DFT results

Formula  Symmetry  Functional  Remark  E_f [eV/atom]
TiNbCo₅Ni  Pmm2  MS1  doubtful: it includes the strain energy of another functional's geometry  -0.29
ScInGaCoO₆  R3  DFT (PBEsol)  -  -1.99